Compound & Symmetry & Case & Functional & Remark & Direction-averaged residual resistivity per atomic percent in the dilute limit [μΩ cm per at.%] \\
\hline
Os2Al3 & I4/mmm, #139 & Al-site vacancy, Al site with multiplicity 2 and Wyckoff letter a & LAK + defect scattering theory & not checked against measurements; spin-orbit coupling would change it & 40.6 \\